{"formula": "wurtzite OZn", "sg": "#186", "case": "Nb_Zn, 1×10²⁰ cm⁻³ of defects in the +3 charge state, neglecting phonon-carrier scattering", "xc": "HSE06 (partly with r2SCAN force constants) + T-matrix and Boltzmann transport", "remark": "the same calculation in r2SCAN missed its lab check on dopants that give free carriers; the defect's scattering is probably a little low; the change in the bonds probably reaches beyond the atoms calculated", "in-plane (⊥ c) lattice thermal conductivity at room temperature [W m⁻¹ K⁻¹]": 28.4, "lattice contribution to the thermal conductivity in the c direction at room temperature [W m⁻¹ K⁻¹]": 26.3}
{"formula": "β-Ga2O3", "case": "Li_i, direction-averaged, defect charge +1, carrier-phonon scattering not included", "xc": "HSE06 (partly with r2SCAN force constants) + T-matrix and Boltzmann transport", "remark": "the same calculation in r2SCAN missed its lab check on dopants that give free carriers; the defect's scattering is probably a little low", "κL at room temperature with 1 × 10¹⁷ defects/cm³ [W m⁻¹ K⁻¹]": 16.2, "κ_lat(300 K) at a defect concentration of 1×10¹⁸ cm⁻³ [W m⁻¹ K⁻¹]": 16.2, "phonon contribution to the thermal conductivity at room temperature with 1 × 10¹⁹ defects per cm³ [W m⁻¹ K⁻¹]": 16.0, "lattice heat conductivity for 1 × 10²⁰ defects per cubic centimetre at room temperature [W m⁻¹ K⁻¹]": 14.5, "κL at room temperature with 1 × 10²¹ defects/cm³ [W m⁻¹ K⁻¹]": 9.64}
{"formula": "diamond (C)", "case": "N_i, 1×10²⁰ cm⁻³ of defects in the -1 charge state, neglecting phonon-carrier scattering", "xc": "r2SCAN + T-matrix and Boltzmann transport", "remark": "this method missed its lab check on dopants that give free carriers", "lattice contribution to thermal conductivity at room temperature including boundary scattering with Lb = 20 nm [W m⁻¹ K⁻¹]": 64.2, "lattice contribution to thermal conductivity at room temperature including boundary scattering with Lb = 100 nm [W m⁻¹ K⁻¹]": 183, "lattice contribution to thermal conductivity at room temperature including boundary scattering with Lb = 1000 nm [W m⁻¹ K⁻¹]": 414}
{"formula": "4H-CSi", "case": "As_Si, 4H phase, silicon k position, q = +1, 1×10²⁶ defects/m³, orientation-averaged, no scattering by free electrons or holes", "xc": "r2SCAN + T-matrix and Boltzmann transport", "remark": "this method missed its lab check on dopants that give free carriers; the defect's scattering is probably a little low", "lattice thermal conductivity at room temperature with defect scattering from force-constant changes only [W m⁻¹ K⁻¹]": 417}
{"formula": "rock-salt MgO", "case": "Co_Mg, defect conc. 1E20/cm³, zero charge, 3 unpaired e⁻", "xc": "r2SCAN + T-matrix and Boltzmann transport", "remark": "this method missed its lab check; leaves out scattering by the defect's spin or reorientation", "lattice contribution to thermal conductivity at room temperature including boundary scattering with Lb = 20 nm [W m⁻¹ K⁻¹]": 18.1, "lattice contribution to thermal conductivity at room temperature including boundary scattering with Lb = 100 nm [W m⁻¹ K⁻¹]": 28.3, "lattice contribution to thermal conductivity at room temperature including boundary scattering with Lb = 1000 nm [W m⁻¹ K⁻¹]": 37.4}
{"formula": "wurtzite AlN", "case": "H_N, H relaxed into a vacancy–H_i-like complex with q = -2, phonon–electron scattering omitted, directional avg.", "xc": "r2SCAN + T-matrix and Boltzmann transport", "remark": "this method missed its lab check on dopants that give free carriers; the defect's scattering is probably a little low; its structure depends on the supercell's size", "κL at room temperature with 1 × 10¹⁷ defects/cm³ [W m⁻¹ K⁻¹]": 344, "κ_lat(300 K) at a defect concentration of 1×10¹⁸ cm⁻³ [W m⁻¹ K⁻¹]": 337, "phonon contribution to the thermal conductivity at room temperature with 1 × 10¹⁹ defects per cm³ [W m⁻¹ K⁻¹]": 286, "lattice heat conductivity for 1 × 10²⁰ defects per cubic centimetre at room temperature [W m⁻¹ K⁻¹]": 149, "κL at room temperature with 1 × 10²¹ defects/cm³ [W m⁻¹ K⁻¹]": 52.1}
{"formula": "wurtzite GaN", "sg": "#186", "case": "Y_Ga, uncharged defects at 1E20/cm3, mean over crystal directions", "xc": "HSE06 (partly with r2SCAN force constants) + T-matrix and Boltzmann transport", "remark": "the same calculation in r2SCAN missed its lab check; from a small supercell, whose images affect the defect strongly", "LTC at room temperature with the defect modelled solely by its mass difference ΔM [W m⁻¹ K⁻¹]": 215, "lattice thermal conductivity at room temperature with defect scattering from force-constant changes only [W m⁻¹ K⁻¹]": 134}
{"formula": "bixbyite In2O3", "case": "Fe_In, indium site of point symmetry S6, charge-neutral, total spin moment 5 μB per defect", "xc": "r2SCAN + T-matrix and Boltzmann transport", "remark": "this method missed its lab check; leaves out scattering by the defect's spin or reorientation", "κL at room temperature with 1 × 10¹⁷ defects/cm³ [W m⁻¹ K⁻¹]": 13.4, "κ_lat(300 K) at a defect concentration of 1×10¹⁸ cm⁻³ [W m⁻¹ K⁻¹]": 13.4, "phonon contribution to the thermal conductivity at room temperature with 1 × 10¹⁹ defects per cm³ [W m⁻¹ K⁻¹]": 13.4, "lattice heat conductivity for 1 × 10²⁰ defects per cubic centimetre at room temperature [W m⁻¹ K⁻¹]": 13.0, "κL at room temperature with 1 × 10²¹ defects/cm³ [W m⁻¹ K⁻¹]": 10.9}
{"formula": "corundum (Al2O3)", "case": "Cl_O, 1×10²⁰ cm⁻³ of defects in the +1 charge state, neglecting phonon-carrier scattering", "xc": "PBEsol (partly with r2SCAN force constants) + T-matrix and Boltzmann transport", "remark": "the same calculation in r2SCAN missed its lab check on dopants that give free carriers; the defect's scattering is probably a little low", "in-plane (⊥ c) lattice thermal conductivity at room temperature [W m⁻¹ K⁻¹]": 31.2, "lattice contribution to the thermal conductivity in the c direction at room temperature [W m⁻¹ K⁻¹]": 31.8}
{"formula": "zinc-blende AlP", "sg": "F-43m", "case": "Sb on P's site, neutral, 1e20 defects/cm³", "xc": "r2SCAN + T-matrix and Boltzmann transport", "remark": "this method missed its lab check", "lattice contribution to thermal conductivity at room temperature including boundary scattering with Lb = 20 nm [W m⁻¹ K⁻¹]": 11.0, "lattice contribution to thermal conductivity at room temperature including boundary scattering with Lb = 100 nm [W m⁻¹ K⁻¹]": 21.2, "lattice contribution to thermal conductivity at room temperature including boundary scattering with Lb = 1000 nm [W m⁻¹ K⁻¹]": 32.3}
{"formula": "rutile O2Sn", "case": "F_O, defect charge +1, conc. 1E20 cm-3, w/o free-carrier scattering, directional avg.", "xc": "r2SCAN + T-matrix and Boltzmann transport", "remark": "this method missed its lab check on dopants that give free carriers; the defect's scattering is probably a little low", "lattice contribution to thermal conductivity at room temperature including boundary scattering with Lb = 20 nm [W m⁻¹ K⁻¹]": 11.3, "lattice contribution to thermal conductivity at room temperature including boundary scattering with Lb = 100 nm [W m⁻¹ K⁻¹]": 21.7, "lattice contribution to thermal conductivity at room temperature including boundary scattering with Lb = 1000 nm [W m⁻¹ K⁻¹]": 34.3}
{"formula": "3C-GaP", "case": "phosphorus monovacancy (V_P), 1×10²⁰ cm⁻³ of defects in the +3 charge state, neglecting phonon-carrier scattering", "xc": "PBEsol (partly with r2SCAN force constants) + T-matrix and Boltzmann transport", "remark": "the same calculation in r2SCAN missed its lab check on dopants that give free carriers; the defect's scattering is probably a little low; a lower structure may have been missed; this charge state may not be the stable one", "lattice contribution to thermal conductivity at room temperature including boundary scattering with Lb = 20 nm [W m⁻¹ K⁻¹]": 5.33, "lattice contribution to thermal conductivity at room temperature including boundary scattering with Lb = 100 nm [W m⁻¹ K⁻¹]": 9.48, "lattice contribution to thermal conductivity at room temperature including boundary scattering with Lb = 1000 nm [W m⁻¹ K⁻¹]": 14.9}
{"formula": "diamond cubic Si", "sg": "#227", "case": "Ag_Si, defect charge +1, carrier-phonon scattering not included", "xc": "PBEsol (partly with r2SCAN force constants) + T-matrix and Boltzmann transport", "remark": "the same calculation in r2SCAN missed its lab check on dopants that give free carriers; may not be converged in the phonon mesh; rough, as it's largely extrapolated to long waves; rough, as its electronic state depends on the k-points; the force constants are rough; sensitive to a small gap between the defect's levels", "κL at room temperature with 1 × 10²¹ defects/cm³ [W m⁻¹ K⁻¹]": 10.2}
{"formula": "wurtzite InN", "case": "Ge_In, direction-averaged, defect charge +1, carrier-phonon scattering not included", "xc": "r2SCAN + T-matrix and Boltzmann transport", "remark": "this method missed its lab check on dopants that give free carriers; the defect's scattering is probably a little low", "κL at room temperature with 1 × 10¹⁷ defects/cm³ [W m⁻¹ K⁻¹]": 118, "κ_lat(300 K) at a defect concentration of 1×10¹⁸ cm⁻³ [W m⁻¹ K⁻¹]": 116, "phonon contribution to the thermal conductivity at room temperature with 1 × 10¹⁹ defects per cm³ [W m⁻¹ K⁻¹]": 104, "lattice heat conductivity for 1 × 10²⁰ defects per cubic centimetre at room temperature [W m⁻¹ K⁻¹]": 69.1, "κL at room temperature with 1 × 10²¹ defects/cm³ [W m⁻¹ K⁻¹]": 29.9}
{"formula": "B3 AlAs", "case": "Co_Al, net charge: -1, unpaired electrons: 3, free-carrier scattering omitted", "xc": "PBEsol (partly with r2SCAN force constants) + T-matrix and Boltzmann transport", "remark": "the same calculation in r2SCAN missed its lab check on dopants that give free carriers; the defect's scattering is probably a little low; leaves out scattering by the defect's spin or reorientation", "κL at room temperature with 1 × 10¹⁷ defects/cm³ [W m⁻¹ K⁻¹]": 70.5, "κ_lat(300 K) at a defect concentration of 1×10¹⁸ cm⁻³ [W m⁻¹ K⁻¹]": 70.2, "phonon contribution to the thermal conductivity at room temperature with 1 × 10¹⁹ defects per cm³ [W m⁻¹ K⁻¹]": 67.4, "lattice heat conductivity for 1 × 10²⁰ defects per cubic centimetre at room temperature [W m⁻¹ K⁻¹]": 51.1, "κL at room temperature with 1 × 10²¹ defects/cm³ [W m⁻¹ K⁻¹]": 23.3}
{"formula": "GaInO4Zn", "sg": "#160", "case": "Zr_In, ordered cell, q = +1, no phonon-electron scattering, isotropic average", "xc": "PBEsol (partly with r2SCAN force constants) + T-matrix and Boltzmann transport", "remark": "the same calculation in r2SCAN missed its lab check on dopants that give free carriers; the defect's scattering is probably a little low; the change in the bonds probably reaches beyond the atoms calculated; the real, disordered material conducts heat much less well", "κL at room temperature with 1 × 10¹⁷ defects/cm³ [W m⁻¹ K⁻¹]": 23.2, "κ_lat(300 K) at a defect concentration of 1×10¹⁸ cm⁻³ [W m⁻¹ K⁻¹]": 23.2, "phonon contribution to the thermal conductivity at room temperature with 1 × 10¹⁹ defects per cm³ [W m⁻¹ K⁻¹]": 23.1, "lattice heat conductivity for 1 × 10²⁰ defects per cubic centimetre at room temperature [W m⁻¹ K⁻¹]": 22.1, "κL at room temperature with 1 × 10²¹ defects/cm³ [W m⁻¹ K⁻¹]": 17.7}
{"formula": "zinc-blende BN", "case": "O_i, 1 × 10²⁰ cm⁻³ defects in the +1 charge state, 1 unpaired electron each, excluding scattering by free carriers", "xc": "HSE06 (partly with r2SCAN force constants) + T-matrix and Boltzmann transport", "remark": "the same calculation in r2SCAN missed its lab check on dopants that give free carriers; the defect's scattering is probably a little low; leaves out scattering by the defect's spin or reorientation; from a small supercell, whose images affect the defect strongly", "κ_lat at room temperature with defect-induced IFC changes alone (defect mass set to zero) [W m⁻¹ K⁻¹]": 556}
{"formula": "m-HfO2", "case": "C_O, O site with CN = 3, charge q = +4, C off-site after optimization, akin to a close interstitial–vacancy pair, carrier scattering excluded, defect conc. 1E20/cm³, directional avg.", "xc": "HSE06 (partly with r2SCAN force constants) + T-matrix and Boltzmann transport", "remark": "the same calculation in r2SCAN missed its lab check on dopants that give free carriers; the defect's scattering is probably a little low; the host's anharmonic force constants fit less well than usual", "lattice contribution to thermal conductivity at room temperature including boundary scattering with Lb = 20 nm [W m⁻¹ K⁻¹]": 4.12, "lattice contribution to thermal conductivity at room temperature including boundary scattering with Lb = 100 nm [W m⁻¹ K⁻¹]": 5.81, "lattice contribution to thermal conductivity at room temperature including boundary scattering with Lb = 1000 nm [W m⁻¹ K⁻¹]": 7.87}
{"formula": "wurtzite BeO", "sg": "P63mc", "case": "Mg on Be's site, charge -2, no free-carrier scattering, 1e20 defects/cm³, averaged over directions", "xc": "PBEsol (partly with r2SCAN force constants) + T-matrix and Boltzmann transport", "remark": "the same calculation in r2SCAN missed its lab check on dopants that give free carriers", "LTC at room temperature with the defect modelled solely by its mass difference ΔM [W m⁻¹ K⁻¹]": 259}
{"formula": "beta-N4Si3", "case": "Ge_Si, Ge relaxed into a vacancy–Ge_i-like complex with q = -2, phonon–electron scattering omitted, directional avg.", "xc": "PBEsol (partly with r2SCAN force constants) + T-matrix and Boltzmann transport", "remark": "the same calculation in r2SCAN missed its lab check on dopants that give free carriers; the defect's scattering is probably a little low; may not be converged in the phonon mesh; rough, as it's largely extrapolated to long waves; this method makes the pure crystal's conductivity far too high", "κL at room temperature with 1 × 10²¹ defects/cm³ [W m⁻¹ K⁻¹]": 24.4}
{"formula": "ZB AsGa", "case": "F_As, zero net charge, vacancy-interstitial-type complex with fluorine off-center, concentration 1x10^20 cm^-3", "xc": "r2SCAN + T-matrix and Boltzmann transport", "remark": "this method missed its lab check", "LTC at room temperature with the defect modelled solely by its mass difference ΔM [W m⁻¹ K⁻¹]": 37.0, "lattice thermal conductivity at room temperature with defect scattering from force-constant changes only [W m⁻¹ K⁻¹]": 18.1}